ReSnS2Se2 (P3m1, No. 156) (uniaxial strain ε = -1% along [11-20]) was studied in PBE+D3(BJ), where its average volume per atom equals 20.9 Å^3/atom. Within r²SCAN, CuScSTe (Pmm2, No. 25) (uniaxial strain ε = -3% along [001]) is found to have a lowest zone-center optical phonon frequency (negative if imaginary) of 65.05 cm⁻¹.